Simulation summary

At the r2SCAN+SOC level, SrCaPtCuAl4 [C2] (C2 ordering) (remark: doubtful: it includes the strain energy of another functional's geometry) shows an E_form of -0.61 eV atom⁻¹.